Calculated properties

ordered NaTa₀.₅Nb₀.₅O₃ (P4/mmm), under 12 GPa pressure
functional: PET-OMat-S (machine-learned potential)
enthalpy relative to the Pmm2 structure: 1.52 meV/atom